DFT results

Sc$_{3}$Zn$_{8}$Al [R3m, No. 160], Si$_{Al}$, 1-in-4 replacement / SG4 (remark: doubtful: it includes the strain energy of another functional's geometry) / substitution energy 0.51 eV
WMoAl$_{2}$N$_{4}$ [P3m1, No. 156], P$_{N}$ (next to 4 Al), 1-in-16 replacement / r²SCAN+SOC / substitution energy 5.16 eV
V$_{2}$Pd$_{9}$Al [P4/mmm, No. 123], Ta$_{V}$, 1-in-8 replacement / GGA-PBEsol / substitution energy -1.14 eV
La$_{6}$As$_{3}$TeSe$_{2}$ [P$\bar{1}$, No. 2], S$_{Se}$, 1-in-6 replacement / MACE-MPA-0 (machine-learned potential) / substitution energy -0.10 eV
chalcopyrite ZnGeP$_{2}$ [I$\bar{4}$2d, No. 122], Se$_{Zn}$, 1-in-8 replacement / GGA-PBEsol / substitution energy 2.61 eV
Ba$_{2}$GeTe$_{2}$F$_{2}$ [P$\bar{4}$m2, No. 115], As$_{Te}$, 1-in-8 replacement / r²SCAN+SOC (remark: doubtful: it includes the strain energy of another functional's geometry) / substitution energy 1.20 eV
Cu$_{3}$NbS$_{2}$Te$_{2}$ [Cmm2, No. 35], Se$_{S}$, 1-in-8 replacement / GGA-PBEsol / substitution energy 0.29 eV
La$_{3}$GeSe$_{2}$ [C2/m, No. 12], Sb$_{Ge}$, 1-in-5 replacement / AM05 (remark: doubtful: it includes the strain energy of another functional's geometry) / substitution energy -0.52 eV
Sn$_{2}$PtS$_{6}$ [C2/m, No. 12], P$_{S}$ (next to 1 Pt and 2 Sn), 1-in-18 replacement / LDA (remark: doubtful: it includes the strain energy of another functional's geometry) / substitution energy 1.77 eV
Nb$_{2}$FePtSn$_{2}$ [Fdd2, No. 43], Tl$_{Sn}$, 1-in-8 replacement / r²SCAN+rVV10 (remark: doubtful) / substitution energy 1.62 eV
Ba2AgIn2 [C2/m], Cd substituting for In (3-fold site), 1 in 12 / GGA-PBEsol / substitution energy 0.33 eV
MgTi2Sn [P4/mmm], Pb substituting for Mg, 1 in 8 / r²SCAN+rVV10 / substitution energy 0.25 eV
Y$_{2}$ScAlO$_{6}$ [R$\bar{3}$, No. 148], Ti$_{Sc}$, 1-in-4 replacement / GGA-PBEsol / substitution energy 1.84 eV
La$_{2}$TaNbO$_{8}$ [C2, No. 5], N$_{O}$ (site 1 of 4), 1-in-16 replacement / GGA-PBEsol / substitution energy 5.18 eV
L12 Fe$_{3}$Ga, Cr$_{Ga}$, 1-in-8 replacement / AM05 (remark: doubtful: it includes the strain energy of another functional's geometry) / substitution energy 1.22 eV
VSi$_{2}$ [I4/mmm, No. 139], Ge$_{Si}$, 1-in-18 replacement / GGA-PBEsol / substitution energy 0.59 eV
Rh [Fm-3m], Ru substituting for Rh, 1 in 27 / LDA (remark: doubtful: it includes the strain energy of another functional's geometry) / substitution energy -0.05 eV
SrAu$_{2}$Zn$_{2}$ [Cmme, No. 67], Ag$_{Zn}$ (4-fold site), 1-in-12 replacement / r²SCAN (remark: doubtful: it includes the strain energy of another functional's geometry) / substitution energy 0.37 eV
Ga$_{2}$Al$_{3}$P$_{5}$ [C2, No. 5], Ge$_{Al}$ (site 2 of 2), 1-in-9 replacement / r²SCAN / substitution energy 2.46 eV
Y$_{2}$Pt$_{3}$ZnGa$_{4}$ [C222, No. 21], Cu$_{Pt}$ (4-fold site), 1-in-9 replacement / HSE / substitution energy 1.58 eV
Ti$_{3}$Cu [Pm$\bar{3}$m, No. 221], W$_{Ti}$, 1-in-24 replacement / GGA-PBEsol / substitution energy 0.09 eV
WMoSeTe3 [P3m1], Fe substituting for Mo (site 1 of 2), 1 in 6 / SevenNet-l3i5 (machine-learned potential) (remark: doubtful: it includes the strain energy of another functional's geometry) / substitution energy 0.78 eV
Lu2Ge2O7 [C2/m], Cl substituting for O (site 3 of 3), 1 in 21 / HSE / substitution energy 3.98 eV
Ti$_{5}$Ge$_{3}$ [P6$_{3}$/mcm, No. 193], Cu$_{Ti}$ (15-fold site), 1-in-20 replacement / vdW-DF3-opt1 (remark: doubtful: it includes the strain energy of another functional's geometry) / substitution energy 1.80 eV